Within PET-OMAD-S (machine-learned potential), AgPAsI in No. 25 (remark: doubtful: it relaxed to a cell whose proportions differ from the given one's by over 8%) is found to have a formation energy of 0.26 eV atom⁻¹.

Within MACE-MPA-0 (machine-learned potential), Zn3CaO4 in No. 38 is found to have a formation energy of -1.86 eV atom⁻¹.

Within PBE, TiO2 in No. 154 is found to have a formation energy of -3.02 eV atom⁻¹. Measurements on TiO2 (phase not stated) find a formation enthalpy of -912 kJ/mol (rhombic form).

Within PBE, Al3Ga3NP5 in No. 8 is found to have a formation energy of -0.45 eV atom⁻¹.

Within PBE, Ho3Fe4Ga2Si2 in Immm is found to have a formation energy of -0.42 eV atom⁻¹.

Within PBE, Ni3PtGeSi3 in No. 6 is found to have a formation energy of -0.48 eV atom⁻¹.

An isolated sheet of CuBr was studied in PBE, where its formation energy equals -0.33 eV atom⁻¹.

Zn2SSe in No. 156 was studied in PBE, where its formation energy equals -0.75 eV atom⁻¹.

Pt2HgS3 in P-3m1 was studied in LAK (remark: doubtful: it includes the strain energy of another functional's geometry), where its formation energy equals -0.42 eV atom⁻¹.

Within PBE, CoPr3Ge2 in No. 62 is found to have a formation energy of -0.64 eV atom⁻¹.

ScInO3 in No. 194 was studied in r2SCAN (remark: doubtful: it includes the strain energy of another functional's geometry), where its formation energy equals -2.76 eV atom⁻¹.

Within PBE, Sn2GaAu2Sb in No. 115 (remark: doubtful: it includes the strain energy of another functional's geometry) is found to have a formation energy of -0.03 eV atom⁻¹.

Bi2Na2S3Se in No. 44 was studied in MACE-MPA-0 (machine-learned potential), where its formation energy equals -0.73 eV atom⁻¹.

Sc3In2AlN6 in P3m1 was studied in PBEsol, where its formation energy equals -1.17 eV atom⁻¹.

RbTeSeO6 in No. 74 was studied in PBE, where its formation energy equals -0.94 eV atom⁻¹.

Within PET-OMat-S (machine-learned potential), CaCoCl5 in C2/c is found to have a formation energy of -1.42 eV atom⁻¹.

Within PBEsol, HfAl2SrO6 in No. 123 (remark: doubtful: it includes the strain energy of another functional's geometry) is found to have a formation energy of -2.98 eV atom⁻¹.

CaPtZnGa in R3m was studied in PBE, where its formation energy equals -0.64 eV atom⁻¹.

Within MACE-MPA-0 (machine-learned potential), Al3GaCdMgO8 in No. 160 is found to have a formation energy of -2.63 eV atom⁻¹.

Within PBEsol, SnAu in No. 221 is found to have a formation energy of -0.05 eV atom⁻¹. Experiment gives SnAu (hexagonal, P63/mmc) a formation enthalpy of -30.5 kJ/mol (298 K).

InGa5P4As2 in No. 8 was studied in PBE (remark: doubtful: it includes the strain energy of another functional's geometry), where its formation energy equals -0.34 eV atom⁻¹.

Within PET-MAD-S 1.6+D3(BJ) (machine-learned potential), Bi3SbS6 in No. 160 is found to have a formation energy of -0.46 eV atom⁻¹.

ZnIn2O4 in I4/mmm was studied in r2SCAN (remark: doubtful: it includes the strain energy of another functional's geometry), where its formation energy equals -1.27 eV atom⁻¹.

Ta2Br in No. 12 was studied in PET-MAD-S 1.6 (machine-learned potential), where its formation energy equals 0.04 eV atom⁻¹.

FeMnAs2O6 in No. 8 was studied in PBE, where its formation energy equals -1.22 eV atom⁻¹.

Within revPBE, In2Li4SbAs in No. 123 is found to have a formation energy of -0.34 eV atom⁻¹.

Cu3Au-type Ag3Au was studied in PBE, where its formation energy equals -0.05 eV atom⁻¹.

Co2Ag14O9 in No. 147 was studied in PBE+U, where its formation energy equals -0.34 eV atom⁻¹.

Within PET-OMat-S (machine-learned potential), Ru4Rh in I4/mmm is found to have a formation energy of 0.08 eV atom⁻¹.

Zn2Cu5O7 in No. 12 was studied in WC (remark: doubtful: it includes the strain energy of another functional's geometry), where its formation energy equals -0.88 eV atom⁻¹.

YSc4N5 in No. 166 was studied in PBEsol (remark: doubtful: it includes the strain energy of another functional's geometry), where its formation energy equals -2.02 eV atom⁻¹.

Li2Ca2AsSb in P4mm was studied in PET-OMAD-S (machine-learned potential), where its formation energy equals -0.70 eV atom⁻¹.